{"formula": "Lu₆TeS₁₂", "sg": "R-3", "xc": "PET-OMat-S (machine-learned potential)", "elastic constant C44 [GPa]": 16.50, "Poisson's ratio (Hill average)": 0.404, "longitudinal speed of sound in a polycrystal [km/s]": 3.798, "transverse speed of sound in a polycrystal [km/s]": 1.524, "elastic Debye temperature [K]": 181.1}
{"formula": "Sc4ZrO4", "sg": "I4/m", "xc": "SevenNet-0 (machine-learned potential)", "elastic constant C44 [GPa]": 59.05, "Poisson's ratio (Hill average)": 0.345, "longitudinal speed of sound in a polycrystal [km/s]": 7.083, "transverse speed of sound in a polycrystal [km/s]": 3.449, "elastic Debye temperature [K]": 487.8}
{"formula": "Mg₂Pb₃S₅", "sg": "R-3m", "xc": "PET-OMAD-S (machine-learned potential)", "elastic constant C44 [GPa]": 46.19, "Poisson's ratio (Hill average)": 0.264, "longitudinal speed of sound in a polycrystal [km/s]": 4.170, "transverse speed of sound in a polycrystal [km/s]": 2.361, "elastic Debye temperature [K]": 277.8}
{"formula": "Ga₅RhSc", "sg": "P4/mmm", "xc": "PET-OMat-S (machine-learned potential)", "elastic constant C44 [GPa]": 46.22, "Poisson's ratio (Hill average)": 0.304, "longitudinal speed of sound in a polycrystal [km/s]": 4.581, "transverse speed of sound in a polycrystal [km/s]": 2.432, "elastic Debye temperature [K]": 312.3}
{"formula": "ordered Ti₀.₇₅Hf₀.₂₅Zn", "sg": "P4/mmm", "xc": "DFT (PBEsol)", "elastic constant C44 [GPa]": 101.0, "Poisson's ratio (Hill average)": 0.320}
{"formula": "NiIn2SnBi", "sg": "P3m1", "xc": "PET-OMat-S (machine-learned potential)", "elastic constant C44 [GPa]": 22.15, "Poisson's ratio (Hill average)": 0.359, "longitudinal speed of sound in a polycrystal [km/s]": 2.894, "transverse speed of sound in a polycrystal [km/s]": 1.356, "elastic Debye temperature [K]": 154.4}
{"formula": "LiYSe₂", "sg": "P-3m1", "xc": "PET-OMat-S+D3(BJ) (machine-learned potential)", "elastic constant C44 [GPa]": 23.36, "Poisson's ratio (Hill average)": 0.226, "longitudinal speed of sound in a polycrystal [km/s]": 4.192, "transverse speed of sound in a polycrystal [km/s]": 2.496, "elastic Debye temperature [K]": 293.0}
{"formula": "ordered Sc₀.₅In₀.₅N", "sg": "I4₁/amd", "xc": "PET-OMAD-S+D3(BJ) (machine-learned potential)", "elastic constant C44 [GPa]": 133.8, "Poisson's ratio (Hill average)": 0.246, "longitudinal speed of sound in a polycrystal [km/s]": 7.200, "transverse speed of sound in a polycrystal [km/s]": 4.181, "elastic Debye temperature [K]": 610.0}
{"formula": "TaAlPb₂O₆", "sg": "Fm-3m", "xc": "GAM", "elastic constant C44 [GPa]": 108.8, "Poisson's ratio (Hill average)": 0.291, "longitudinal speed of sound in a polycrystal [km/s]": 5.302, "transverse speed of sound in a polycrystal [km/s]": 2.880, "elastic Debye temperature [K]": 411.3}
{"formula": "InGa4AlP6", "sg": "P3m1", "xc": "PET-MAD-S 1.6 (machine-learned potential)", "elastic constant C44 [GPa]": 36.85, "Poisson's ratio (Hill average)": 0.254, "Vickers hardness (empirical estimate) [GPa]": 6.820, "longitudinal speed of sound in a polycrystal [km/s]": 5.881, "transverse speed of sound in a polycrystal [km/s]": 3.376, "elastic Debye temperature [K]": 403.5}
{"formula": "AlYLaZn", "sg": "F-43m", "xc": "HISS", "elastic constant C44 [GPa]": 59.03, "Poisson's ratio (Hill average)": 0.211, "longitudinal speed of sound in a polycrystal [km/s]": 4.670, "transverse speed of sound in a polycrystal [km/s]": 2.826, "elastic Debye temperature [K]": 315.9}
{"formula": "Cd4Hg2STe5", "sg": "P3m1", "xc": "Stillinger-Weber (force field)", "elastic constant C44 [GPa]": 17.34, "Poisson's ratio (Hill average)": 0.314, "longitudinal speed of sound in a polycrystal [km/s]": 3.310, "transverse speed of sound in a polycrystal [km/s]": 1.722, "elastic Debye temperature [K]": 180.3}
{"formula": "MgLuPO", "sg": "R-3m", "xc": "MACE-MPA-0 (machine-learned potential)", "elastic constant C44 [GPa]": 71.07, "Poisson's ratio (Hill average)": 0.261, "longitudinal speed of sound in a polycrystal [km/s]": 5.334, "transverse speed of sound in a polycrystal [km/s]": 3.032, "elastic Debye temperature [K]": 391.7}
{"formula": "Ni₄Mo", "sg": "R-3m", "xc": "MACE-MPA-0 (machine-learned potential)", "elastic constant C44 [GPa]": 79.93, "Poisson's ratio (Hill average)": 0.342, "longitudinal speed of sound in a polycrystal [km/s]": 5.885, "transverse speed of sound in a polycrystal [km/s]": 2.886, "elastic Debye temperature [K]": 421.6}
{"formula": "ordered Hg₀.₇₅Zn₀.₂₅S₀.₇₅Te₀.₂₅", "sg": "R3m", "xc": "PET-MAD-S 1.6 (machine-learned potential)", "elastic constant C44 [GPa]": 16.69, "Poisson's ratio (Hill average)": 0.347, "longitudinal speed of sound in a polycrystal [km/s]": 3.248, "transverse speed of sound in a polycrystal [km/s]": 1.570, "elastic Debye temperature [K]": 176.2}
{"formula": "Hg2SnSiAs4", "sg": "I-4", "xc": "PET-OMAD-S (machine-learned potential)", "elastic constant C44 [GPa]": 31.65, "Poisson's ratio (Hill average)": 0.320, "longitudinal speed of sound in a polycrystal [km/s]": 3.674, "transverse speed of sound in a polycrystal [km/s]": 1.892, "elastic Debye temperature [K]": 213.1}